Calculated properties

zinc-blende GaP [F-43m], vacancy of Ga next to a vacancy of P, charge -1, spin 1/2, about Cs symmetry, nucleus: Ga with 3 P at 2.33 to 2.34 Å, with the most spin, mean of 2 alike by r2SCAN on HSE06 geometries (remark: this charge is never the stable one; the isotropic part lacks core polarization; in a test radical the isotropic part was over 25% off the all-electron value) → Fermi contact term for ⁶⁹Ga 247 MHz, anisotropic part (A∥ − a_iso)/2 of the ⁶⁹Ga hyperfine interaction 45.8 MHz
alpha-GaN, manganese at the gallium position (Mn_Ga), charge +2, spin 1, about C3v symmetry, nucleus: Ga with 4 N at 1.94 to 1.96 Å, 5.53 Å from the atom with the most spin, mean of 6 alike by DD-PBE0 on HSE06 geometries (remark: the isotropic part lacks core polarization) → Fermi contact term for ⁶⁹Ga 0.72 MHz, anisotropic part (A∥ − a_iso)/2 of the ⁶⁹Ga hyperfine interaction 0.15 MHz
InGaZnO4 [P2/m, monoclinic], pair made of an indium vacancy and hydrogen in an interstitial position (V_In–H_i), Ga and Zn ordered in rows, charge -1, spin 1/2, on the In site with 6 O at a mean 2.19 Å, about Cs symmetry, nucleus: Ga with 5 O at 1.87 to 2.17 Å, 4.8 Å from the atom with the most spin, mean of 2 alike by PBEsol on HSE06 geometries (remark: the isotropic part lacks core polarization) → Fermi contact term for ⁶⁹Ga -10.3 MHz, anisotropic part (A∥ − a_iso)/2 of the ⁶⁹Ga hyperfine interaction 0.43 MHz
zinc-blende GaAs, arsenic vacancy (V_As), charge 0, spin 1/2, about Cs symmetry, nucleus: Ga with 4 As at 2.45 to 2.46 Å, 4.13 Å from the atom with the most spin by DD-PBE0 on HSE06 geometries (remark: this charge is never the stable one; the isotropic part lacks core polarization) → Fermi contact term for ⁶⁹Ga 119 MHz, anisotropic part (A∥ − a_iso)/2 of the ⁶⁹Ga hyperfine interaction 5.06 MHz
monoclinic Ga2O3, pair made of nitrogen at the oxygen position and a gallium vacancy (N_O–V_Ga), charge +3, spin 1/2, on the Ga site with 4 O at a mean 1.84 Å and the O site with 3 Ga at a mean 1.91 Å, about Cs symmetry, nucleus: Ga with 5 O at 1.89 to 2.05 Å, 3.52 Å from the atom with the most spin, mean of 2 alike by r2SCAN on HSE06 geometries (remark: the isotropic part lacks core polarization; in a test radical the isotropic part was over 25% off the all-electron value) → Fermi contact term for ⁶⁹Ga 16.4 MHz, anisotropic part (A∥ − a_iso)/2 of the ⁶⁹Ga hyperfine interaction 1.58 MHz